* BiAuBa2 [Fm-3m]: HSE06 hybrid DFT computed least direct gap 1.18 eV
* Pt2MnSe6 [P-31m]: HSE06 hybrid DFT computed least direct gap 0.46 eV, computed band gap with spin-orbit coupling 0.42 eV
* VBO4 [I-4]: HSE06 hybrid DFT computed least direct gap 4.54 eV
* BaCdOSe [Cmcm]: HSE06 hybrid DFT computed least direct gap 2.18 eV, computed band gap with spin-orbit coupling 2.15 eV
* C15H14ON2 [P-1]: HSE06 hybrid DFT computed least direct gap 4.91 eV
* CoCs2SiO4 [Cmc21]: r2SCAN+U computed least direct gap 3.59 eV
* YAP (AlYO3): HSE06 hybrid DFT computed least direct gap 7.46 eV, computed band gap with spin-orbit coupling 7.42 eV, density 5.37 g/cm³, energy above competing phases 7 meV/atom; vs experimental value: density = 5.35 g/cm³ (orthorhombic perovskite)
* HfSmF7 [P21]: HSE06 hybrid DFT (remark: 4f levels left out) computed least direct gap 9.30 eV
* BaHfB2O6 [R-3c]: HSE06 hybrid DFT computed least direct gap 6.59 eV
* YTiSbO6 [P312]: HSE06 hybrid DFT computed least direct gap 4.79 eV
* W2BaO6 [C2/m]: HSE06 hybrid DFT computed least direct gap 2.57 eV
* α-Rh2O3: HSE06 hybrid DFT computed least direct gap 2.71 eV; vs experimental value: Rh2O3 (III, Pbca): band gap = 1.2 eV
* calcite-type AlBO3 [R-3c]: HSE06 hybrid DFT computed least direct gap 8.05 eV
* Ba2ZnP2O8 [C2/m]: HSE06 hybrid DFT computed least direct gap 5.70 eV
* Ag4LiF5 [I4]: HSE06 hybrid DFT computed least direct gap 1.77 eV
* MnBa2O3 [C2/c]: HSE06 hybrid DFT computed least direct gap 3.28 eV